Simulation summary

An O atom (neighbours Ga at 1.89 Å (which has 3 O), Ga at 1.90 Å (5 O), Ga at 2.09 Å (5 O), Zn at 2.23 Å (5 O); 3.09 Å from the defect) at an O vacancy (charge +1; the missing O was bonded to 2 Ga and 1 Zn; nearest metals Ga at 1.7 Å, Zn at 2.0 Å, Ga at 2.6 Å, Zn at 3.4 Å and Ga at 3.5 Å) in amorphous oxide with a metal composition of In:Ga:Zn = 1:2:1 was studied in r2SCAN meta-GGA (remark: not checked against measurements; a learned potential made the glass; this form is never the stable one in HSE06), where its isotropic hyperfine interaction constant of the ¹⁷O nucleus equals -63.8 MHz, its principal ¹⁷O hyperfine coupling constant of smallest magnitude equals -54.3 MHz, its oxygen-17 principal hyperfine parameter A of intermediate magnitude equals -54.7 MHz and its largest-magnitude principal value of the ¹⁷O hyperfine tensor equals -82.5 MHz.

An O atom (neighbours Ga at 1.90 Å (which has 3 O), Zn at 2.03 Å (4 O), In at 2.18 Å (6 O), In at 2.64 Å (6 O); 2.86 Å from the defect) at an O vacancy (charge +1; the missing O was bonded to 1 Ga and 2 Zn; nearest metals Ga at 1.7 Å, Zn at 2.1 Å, Zn at 2.4 Å, Ga at 3.2 Å and Ga at 3.4 Å) in amorphous InGaZnO4 was studied in LAK on r2SCAN geometries (remark: not checked against measurements; a learned potential made the glass; it may ionize in a larger cell; this form is never the stable one in HSE06), where its isotropic hyperfine interaction constant of the ¹⁷O nucleus equals -95.0 MHz, its principal ¹⁷O hyperfine coupling constant of smallest magnitude equals -86.0 MHz, its oxygen-17 principal hyperfine parameter A of intermediate magnitude equals -86.0 MHz and its largest-magnitude principal value of the ¹⁷O hyperfine tensor equals -112 MHz.

Within HSE06 on r2SCAN geometries, an O atom (neighbours Zn at 1.93 Å (which has 4 O), Zn at 2.00 Å (4 O), In at 2.15 Å (6 O), In at 2.37 Å (6 O); H at 2.27 Å; 2.28 Å from the defect) at interstitial H (charge 0; as H on metal; nearest metals Zn at 1.7 Å, Ga at 2.5 Å, In at 2.8 Å, Ga at 2.9 Å and In at 2.9 Å) in amorphous oxide with a metal composition of In:Ga:Zn = 3:2:1 (remark: a learned potential made the glass; this form is never the stable one in HSE06) is found to have an isotropic hyperfine interaction constant of the ¹⁷O nucleus of -54.0 MHz, a principal ¹⁷O hyperfine coupling constant of smallest magnitude of -13.0 MHz, an oxygen-17 principal hyperfine parameter A of intermediate magnitude of -13.0 MHz and a largest-magnitude principal value of the ¹⁷O hyperfine tensor of -135 MHz.

Within r2SCAN meta-GGA, an O atom (neighbours Ga at 1.84 Å (which has 5 O), Zn at 1.93 Å (4 O), Zn at 1.96 Å (4 O); 2.49 Å from the defect) at interstitial H (charge 0; as H on metal; nearest metals Zn at 1.8 Å, Ga at 1.9 Å, Ga at 2.8 Å, Ga at 2.8 Å and Zn at 3.1 Å) in amorphous oxide with a metal composition of In:Ga:Zn = 1:3:2 (remark: a learned potential made the glass; this form is never the stable one in HSE06) is found to have an isotropic hyperfine interaction constant of the ¹⁷O nucleus of -10.5 MHz, a principal ¹⁷O hyperfine coupling constant of smallest magnitude of 10.7 MHz, an oxygen-17 principal hyperfine parameter A of intermediate magnitude of 11.5 MHz and a largest-magnitude principal value of the ¹⁷O hyperfine tensor of -53.9 MHz.

An O atom (neighbours Zn at 1.94 Å (which has 4 O), Zn at 1.95 Å (4 O), In at 2.19 Å (6 O), In at 2.23 Å (6 O); 4.45 Å from the defect) at interstitial H (charge 0; as H on metal; nearest metals Zn at 1.7 Å, In at 1.8 Å, Zn at 2.7 Å, Ga at 3.3 Å and In at 3.4 Å) in amorphous oxide with a metal composition of In:Ga:Zn = 1:1:2 was studied in r2SCAN meta-GGA (remark: a learned potential made the glass; the structure isn't a minimum in HSE06; this form is never the stable one in HSE06), where its isotropic hyperfine interaction constant of the ¹⁷O nucleus equals -10.8 MHz, its principal ¹⁷O hyperfine coupling constant of smallest magnitude equals 8.4 MHz, its oxygen-17 principal hyperfine parameter A of intermediate magnitude equals 8.5 MHz and its largest-magnitude principal value of the ¹⁷O hyperfine tensor equals -49.2 MHz.

An O atom (neighbours Ga at 1.87 Å (which has 4 O), Zn at 2.01 Å (4 O), Zn at 2.03 Å (5 O), Zn at 2.36 Å (4 O); 2.66 Å from the defect) at interstitial H (charge 0; as H on metal; nearest metals Zn at 1.6 Å, Zn at 1.7 Å, Ga at 2.6 Å, Zn at 2.7 Å and Zn at 2.9 Å) in amorphous Ga-Zn mixed oxide with a molar Ga-to-Zn ratio of 1:2 was studied in HSE06 on r2SCAN geometries (remark: a learned potential made the glass; the structure isn't a minimum in HSE06; this form is never the stable one in HSE06), where its isotropic hyperfine interaction constant of the ¹⁷O nucleus equals -20.2 MHz, its principal ¹⁷O hyperfine coupling constant of smallest magnitude equals -4.5 MHz, its oxygen-17 principal hyperfine parameter A of intermediate magnitude equals -4.7 MHz and its largest-magnitude principal value of the ¹⁷O hyperfine tensor equals -51.3 MHz.

Within r2SCAN meta-GGA, an O atom (neighbours Zn at 2.02 Å (which has 4 O), Zn at 2.03 Å (4 O), Zn at 2.10 Å (4 O), Zn at 2.14 Å (4 O), Zn at 2.29 Å (5 O); H at 2.13 Å; 2.13 Å from the defect) at interstitial H (charge 0; as H on metal; nearest metals Zn at 1.7 Å, Zn at 2.0 Å, Zn at 2.0 Å, Zn at 2.7 Å and Zn at 3.1 Å) in amorphous In-Zn mixed oxide with a molar In-to-Zn ratio of 1:3 (remark: a learned potential made the glass; the structure isn't a minimum in HSE06; this form is never the stable one in HSE06) is found to have an isotropic hyperfine interaction constant of the ¹⁷O nucleus of -43.0 MHz, a principal ¹⁷O hyperfine coupling constant of smallest magnitude of -15.0 MHz, an oxygen-17 principal hyperfine parameter A of intermediate magnitude of -15.0 MHz and a largest-magnitude principal value of the ¹⁷O hyperfine tensor of -99.0 MHz.

Within LAK on r2SCAN geometries, an O atom (neighbours Zn at 1.94 Å (which has 4 O), Ga at 2.00 Å (5 O), In at 2.24 Å (5 O), In at 2.26 Å (5 O); 2.63 Å from the defect) at interstitial H (charge 0; as H on metal; nearest metals Zn at 1.7 Å, Zn at 1.8 Å, In at 2.9 Å, In at 3.3 Å and In at 3.5 Å) in amorphous oxide with a metal composition of In:Ga:Zn = 2:1:2 (remark: a learned potential made the glass; the structure isn't a minimum in HSE06; this form is never the stable one in HSE06) is found to have an isotropic hyperfine interaction constant of the ¹⁷O nucleus of -27.3 MHz, a principal ¹⁷O hyperfine coupling constant of smallest magnitude of -11.7 MHz, an oxygen-17 principal hyperfine parameter A of intermediate magnitude of -12.2 MHz and a largest-magnitude principal value of the ¹⁷O hyperfine tensor of -57.9 MHz.

An O atom (neighbours Zn at 1.90 Å (which has 3 O), Zn at 2.00 Å (4 O), Zn at 2.03 Å (5 O), Zn at 2.06 Å (4 O); 2.94 Å from the defect) at an O vacancy (charge +1; the missing O was bonded to 4 Zn; nearest metals Zn at 1.8 Å, Zn at 1.9 Å, Zn at 2.0 Å, Zn at 2.3 Å and Ga at 3.5 Å) in amorphous oxide with a metal composition of In:Ga:Zn = 1:1:4 was studied in LAK on r2SCAN geometries (remark: not checked against measurements; a learned potential made the glass; this form is never the stable one in HSE06), where its isotropic hyperfine interaction constant of the ¹⁷O nucleus equals -15.0 MHz, its principal ¹⁷O hyperfine coupling constant of smallest magnitude equals -4.7 MHz, its oxygen-17 principal hyperfine parameter A of intermediate magnitude equals -4.9 MHz and its largest-magnitude principal value of the ¹⁷O hyperfine tensor equals -35.3 MHz.

Within HSE06 on r2SCAN geometries, an O atom (neighbours Ga at 2.08 Å (which has 4 O), In at 2.10 Å (5 O), In at 2.14 Å (5 O), In at 2.35 Å (6 O); 2.44 Å from the defect) at an O vacancy holding two H (charge +1; as two H on metals; the missing O was bonded to 1 In, 1 Ga and 1 Zn; nearest metals Zn at 1.7 Å, Ga at 2.0 Å, In at 2.3 Å, Ga at 2.8 Å and Zn at 3.6 Å) in amorphous oxide with a metal composition of In:Ga:Zn = 2:1:1 (remark: a learned potential made the glass; the structure isn't a minimum in HSE06; this form is never the stable one in HSE06) is found to have an isotropic hyperfine interaction constant of the ¹⁷O nucleus of -19.7 MHz, a principal ¹⁷O hyperfine coupling constant of smallest magnitude of -8.8 MHz, an oxygen-17 principal hyperfine parameter A of intermediate magnitude of -8.9 MHz and a largest-magnitude principal value of the ¹⁷O hyperfine tensor of -41.4 MHz.

An O atom (neighbours Ga at 1.90 Å (which has 5 O), Ga at 1.91 Å (4 O), Ga at 1.92 Å (4 O); 2.31 Å from the defect) at interstitial H (charge 0; as H on metal; nearest metals Ga at 2.0 Å, Ga at 2.4 Å, Ga at 2.9 Å, Ga at 3.0 Å and Ga at 3.0 Å) in amorphous Ga-Zn oxide (Ga:Zn = 5:1) was studied in r2SCAN meta-GGA (remark: a learned potential made the glass; this form is never the stable one in HSE06), where its isotropic hyperfine interaction constant of the ¹⁷O nucleus equals -66.5 MHz, its principal ¹⁷O hyperfine coupling constant of smallest magnitude equals -52.1 MHz, its oxygen-17 principal hyperfine parameter A of intermediate magnitude equals -52.7 MHz and its largest-magnitude principal value of the ¹⁷O hyperfine tensor equals -94.7 MHz.

An O atom (neighbours Zn at 1.88 Å (which has 4 O), Zn at 1.94 Å (4 O), Zn at 2.00 Å (4 O), In at 2.20 Å (6 O); 2.39 Å from the defect) at interstitial H (charge 0; as H on metal; nearest metals Zn at 1.7 Å, In at 2.3 Å, In at 2.5 Å, In at 3.1 Å and Zn at 3.2 Å) in amorphous In-Ga-Zn oxide (In:Ga:Zn = 5:1:6) was studied in LAK on r2SCAN geometries (remark: a learned potential made the glass; the structure isn't a minimum in HSE06; this form is never the stable one in HSE06), where its isotropic hyperfine interaction constant of the ¹⁷O nucleus equals -32.5 MHz, its principal ¹⁷O hyperfine coupling constant of smallest magnitude equals -15.0 MHz, its oxygen-17 principal hyperfine parameter A of intermediate magnitude equals -15.3 MHz and its largest-magnitude principal value of the ¹⁷O hyperfine tensor equals -67.2 MHz.

Within r2SCAN meta-GGA, an O atom (neighbours Zn at 1.88 Å (which has 4 O), Zn at 1.88 Å (3 O), Zn at 1.88 Å (4 O); 3.33 Å from the defect) at an O vacancy (charge +1; the missing O was bonded to 1 Ga and 3 Zn; nearest metals Zn at 1.6 Å, Zn at 1.7 Å, Zn at 2.4 Å, Ga at 3.1 Å and Ga at 3.3 Å) in amorphous Ga-Zn mixed oxide with a molar Ga-to-Zn ratio of 1:1 (remark: not checked against measurements; a learned potential made the glass; this form is never the stable one in HSE06) is found to have an isotropic hyperfine interaction constant of the ¹⁷O nucleus of -43.5 MHz, a principal ¹⁷O hyperfine coupling constant of smallest magnitude of -34.1 MHz, an oxygen-17 principal hyperfine parameter A of intermediate magnitude of -34.5 MHz and a largest-magnitude principal value of the ¹⁷O hyperfine tensor of -62.1 MHz.

Within HSE06 on r2SCAN geometries, an O atom (neighbours Ga at 1.81 Å (which has 4 O), Ga at 1.90 Å (4 O), Ga at 2.14 Å (5 O); 2.38 Å from the defect) at an O vacancy (charge +1; the missing O was bonded to 2 Ga and 1 Zn; nearest metals Zn at 1.6 Å, Ga at 1.7 Å, Ga at 3.1 Å, Ga at 3.3 Å and Ga at 3.3 Å) in amorphous Ga-Zn oxide (Ga:Zn = 2:1) (remark: not checked against measurements; a learned potential made the glass; this form is never the stable one in HSE06) is found to have an isotropic hyperfine interaction constant of the ¹⁷O nucleus of -47.5 MHz, a principal ¹⁷O hyperfine coupling constant of smallest magnitude of -34.6 MHz, an oxygen-17 principal hyperfine parameter A of intermediate magnitude of -34.8 MHz and a largest-magnitude principal value of the ¹⁷O hyperfine tensor of -73.1 MHz.

An O atom (neighbours Ga at 1.87 Å (which has 4 O), Ga at 1.90 Å (3 O), In at 2.17 Å (6 O); 3.35 Å from the defect) at an O vacancy holding one H (charge 0; as H on metal; the missing O was bonded to 2 Ga and 1 Zn; nearest metals Ga at 1.7 Å, Ga at 2.0 Å, Zn at 2.2 Å, Ga at 3.3 Å and Ga at 3.3 Å) in amorphous oxide with a metal composition of In:Ga:Zn = 1:4:1 was studied in LAK on r2SCAN geometries (remark: not checked against measurements; a learned potential made the glass; it may ionize in a larger cell; this form is never the stable one in HSE06), where its isotropic hyperfine interaction constant of the ¹⁷O nucleus equals -100 MHz, its principal ¹⁷O hyperfine coupling constant of smallest magnitude equals -87.0 MHz, its oxygen-17 principal hyperfine parameter A of intermediate magnitude equals -87.0 MHz and its largest-magnitude principal value of the ¹⁷O hyperfine tensor equals -125 MHz.

Within r2SCAN meta-GGA, an O atom (neighbours Ga at 1.86 Å (which has 4 O), Ga at 1.88 Å (4 O), Ga at 1.92 Å (2 O); 2.72 Å from the defect) at an O vacancy holding one H (charge 0; as H on metal; the missing O was bonded to 2 Ga; nearest metals Ga at 1.2 Å, Ga at 2.2 Å, Ga at 3.2 Å, Ga at 3.5 Å and Ga at 3.5 Å) in amorphous Ga2O3 (remark: not checked against measurements; a learned potential made the glass; this form is never the stable one in HSE06) is found to have an isotropic hyperfine interaction constant of the ¹⁷O nucleus of -52.9 MHz, a principal ¹⁷O hyperfine coupling constant of smallest magnitude of -47.5 MHz, an oxygen-17 principal hyperfine parameter A of intermediate magnitude of -47.8 MHz and a largest-magnitude principal value of the ¹⁷O hyperfine tensor of -63.2 MHz.